{"formula": "Ca3ZnAl3In2", "sg": "P-62m", "xc": "HSEsol", "electronic DOS in a window of about ±0.2 eV centered on the Fermi energy [states/eV per atom]": 0.310}
{"formula": "Al6CuLa", "sg": "P4/mmm", "xc": "HSE06", "electronic DOS in a window of about ±0.2 eV centered on the Fermi energy [states/eV per atom]": 0.220}
{"formula": "Al2Ba3Zn", "sg": "P4/mmm", "xc": "r²SCAN+D4", "electronic DOS in a window of about ±0.2 eV centered on the Fermi energy [states/eV per atom]": 0.802}
{"formula": "Al2AsGa2N3", "sg": "P3m1", "case": "(0001) in-plane biaxial strain of +2%", "xc": "PBEsol", "electronic DOS in a window of about ±0.2 eV centered on the Fermi energy [states/eV per atom]": 0.132, "total energy per atom referenced to zero strain [meV per atom]": 7.720, "average in-plane stress (σxx + σyy)/2 (tensile > 0) [GPa]": 4.188}
{"formula": "NbS", "sg": "P-6m2", "case": "(10-10) in-plane biaxial strain of +1%", "xc": "r2SCAN", "electronic DOS in a window of about ±0.2 eV centered on the Fermi energy [states/eV per atom]": 0.618, "average vF [10⁵ m/s]": 5.681, "total energy per atom referenced to zero strain [meV per atom]": 3.451, "average in-plane stress (σxx + σyy)/2 (tensile > 0) [GPa]": 3.551}
{"formula": "CSn2", "sg": "I-4m2", "xc": "vdW-DF-cx", "electronic DOS in a window of about ±0.2 eV centered on the Fermi energy [states/eV per atom]": 0.383}
{"formula": "YMn2Zn", "sg": "R3m", "xc": "PBEsol+SOC", "electronic DOS in a window of about ±0.2 eV centered on the Fermi energy [states/eV per atom]": 0.823, "maximum atom-resolved spin moment [Bohr magnetons]": 0.009}
{"formula": "Au2Zn3", "sg": "P-3m1", "xc": "SOGGA", "electronic DOS in a window of about ±0.2 eV centered on the Fermi energy [states/eV per atom]": 0.302}
{"formula": "BNi2", "sg": "I4/mcm", "case": "under uniaxial strain of -1.2% in the [001] direction", "xc": "WC", "electronic DOS in a window of about ±0.2 eV centered on the Fermi energy [states/eV per atom]": 0.621}
{"formula": "AlCuRhTi", "sg": "F-43m", "xc": "HSE06", "electronic DOS in a window of about ±0.2 eV centered on the Fermi energy [states/eV per atom]": 0.604, "average vF [10⁵ m/s]": 3.892}
{"formula": "GaIrRhZn", "sg": "F-43m", "case": "(110) in-plane biaxial strain of -1.5%", "xc": "HSE06", "electronic DOS in a window of about ±0.2 eV centered on the Fermi energy [states/eV per atom]": 0.188, "average vF [10⁵ m/s]": 11.79, "total energy per atom referenced to zero strain [meV per atom]": 8.332, "average in-plane stress (σxx + σyy)/2 (tensile > 0) [GPa]": -6.842}
{"formula": "STi3", "sg": "Cmcm", "xc": "PBEsol", "electronic DOS in a window of about ±0.2 eV centered on the Fermi energy [states/eV per atom]": 0.752, "shear modulus (VRH average) [GPa]": 75.74, "isotropic Young's modulus in the Voigt–Reuss–Hill (VRH) scheme [GPa]": 195.1, "VRH Poisson's ratio": 0.288, "polycrystalline P-wave velocity [km/s]": 7.121, "polycrystalline shear wave velocity [km/s]": 3.888}
{"formula": "AlCaSr2", "sg": "P4mm", "xc": "PBEsol", "electronic DOS in a window of about ±0.2 eV centered on the Fermi energy [states/eV per atom]": 1.031, "average vF [10⁵ m/s]": 3.142, "shear modulus (VRH average) [GPa]": 12.32, "isotropic Young's modulus in the Voigt–Reuss–Hill (VRH) scheme [GPa]": 30.68, "elastic tensor component C11 [GPa]": 37.22, "elastic tensor component C12 [GPa]": 9.12}
{"formula": "DyIrSi3", "sg": "I4mm", "case": "under uniaxial strain of +2% in the [100] direction", "xc": "PBEsol+SOC", "electronic DOS in a window of about ±0.2 eV centered on the Fermi energy [states/eV per atom]": 1.572, "maximum atom-resolved spin moment [Bohr magnetons]": 4.497, "maximum absolute site-resolved orbital moment m_orb [Bohr magnetons]": 2.828, "experiment": "unstrained DyIrSi3 (I4mm): ordered moment 8.7 μB (for Dy, average moment, incommensurate modulated structure, 161Dy Mossbauer)"}
{"formula": "Sb2Sc3", "sg": "R-3m", "xc": "r²SCAN-L", "electronic DOS in a window of about ±0.2 eV centered on the Fermi energy [states/eV per atom]": 1.008}
{"formula": "F2Rb", "sg": "I4/mmm", "case": "under uniaxial strain of +2% in the [100] direction", "xc": "AM05", "electronic DOS in a window of about ±0.2 eV centered on the Fermi energy [states/eV per atom]": 1.443, "average vF [10⁵ m/s]": 1.134, "total energy per atom referenced to zero strain [meV per atom]": 0.604, "uniaxial tensile stress (negative in compression) [GPa]": 0.614}
{"formula": "SrRu2As2", "sg": "I4/mmm", "xc": "r2SCAN", "electronic DOS in a window of about ±0.2 eV centered on the Fermi energy [states/eV per atom]": 0.333, "orientationally averaged unscreened plasma frequency [eV]": 3.449, "free-carrier plasma energy in the ab plane [eV]": 3.513, "c-axis Drude plasma frequency [eV]": 3.316, "bulk resistivity × MFP, directional mean [10⁻¹⁶ Ω m²]": 23.03, "product of resistivity and electron mean free path in the ab plane [10⁻¹⁶ Ω m²]": 22.76}
{"formula": "Fe2NiW", "sg": "P4/mmm", "case": "at a pressure of 7.5 GPa", "xc": "optB88-vdW", "electronic DOS in a window of about ±0.2 eV centered on the Fermi energy [states/eV per atom]": 0.824, "average vF [10⁵ m/s]": 2.661, "spin polarization near the Fermi level [%]": -37.79, "maximum atom-resolved spin moment [Bohr magnetons]": 1.044}
{"formula": "Nb7V", "sg": "I4/mmm", "xc": "OFR2", "electronic DOS in a window of about ±0.2 eV centered on the Fermi energy [states/eV per atom]": 1.556}
{"formula": "TeTi", "sg": "Pnma", "xc": "SCAN+rVV10", "electronic DOS in a window of about ±0.2 eV centered on the Fermi energy [states/eV per atom]": 0.660}
{"formula": "HfSe4Ti", "sg": "P2/m", "case": "(100) in-plane biaxial strain of +1%", "xc": "LDA", "electronic DOS in a window of about ±0.2 eV centered on the Fermi energy [states/eV per atom]": 0.259, "total energy per atom referenced to zero strain [meV per atom]": 1.702, "average in-plane stress (σxx + σyy)/2 (tensile > 0) [GPa]": 1.364}
{"formula": "BaInSr2", "sg": "P4mm", "xc": "LDA", "electronic DOS in a window of about ±0.2 eV centered on the Fermi energy [states/eV per atom]": 0.941, "average vF [10⁵ m/s]": 2.684}
{"formula": "BaPt4Ga", "sg": "F-43m", "xc": "optB86b-vdW", "electronic DOS in a window of about ±0.2 eV centered on the Fermi energy [states/eV per atom]": 0.296}
{"formula": "MoWAl", "sg": "Fmm2", "xc": "r²SCAN+SOC", "electronic DOS in a window of about ±0.2 eV centered on the Fermi energy [states/eV per atom]": 0.729}